DFT results

The (0 0 1) surface plane of YInO3 (yttrium indium oxide) (Pnma) (10.9 Å film) was studied in r2SCAN meta-GGA, where its electron affinity (EA) equals 3.4 eV.
The (110) surface of ZrGeO4 (I41/amd) (7.1 Å film) was studied in r²SCAN+rVV10, where its electron affinity (EA) equals 4.0 eV.